Calculated properties

* trigonal PTaC2 [P3m1]: PBE+D3(BJ) cell volume per atom 13.0 Å3/atom
* tetragonal BST 50/50 (BaSrTi2O6) [P4mm]: DFT-PBE cell volume per atom 12.9 Å3/atom
* tetragonal ReMoO6 [P4/mmm], (001) plane strained biaxially by +0.8%: DFT-PBE cell volume per atom 13.9 Å3/atom
* In2S2Se [Cc], -3% biaxial strain in the (001) plane: DFT-PBEsol E_strain 19.22 meV/atom, average in-plane stress (tensile positive) -4.387 GPa